In-Ga-Zn oxide (amorphous, 1:1:2 metal atomic ratio), O atom (bonded to 4 Zn; 2.94 Å from the defect) at an O vacancy (charge +2; the missing O was bonded to 1 Ga and 3 Zn; nearest metals Zn at 2.1 Å, Zn at 2.3 Å, Ga at 2.9 Å, Zn at 2.9 Å and Zn at 3.4 Å) by HSE06 on r2SCAN geometries (remark: such values missed their lab check; a learned potential made the glass) => ¹⁷O quadrupole coupling constant (C_Q) -1.23 MHz
amorphous In-Zn oxide (In:Zn = 1:5), Zn atom (bonded to 4 O; 3.87 Å from the defect) at interstitial H (charge -1; as a hydroxyl; nearest metals Zn at 2.4 Å, Zn at 2.4 Å, Zn at 2.4 Å, Zn at 2.6 Å and Zn at 2.7 Å) by r2SCAN (remark: such values missed their lab check; a learned potential made the glass; metals trap two of the electrons, and in HSE06 such forms are almost never as stable as charge +1; includes a lasting rearrangement of the glass) => electric quadrupole interaction constant C_Q(⁶⁷Zn) 20.9 MHz, quadrupole asymmetry parameter η 0.46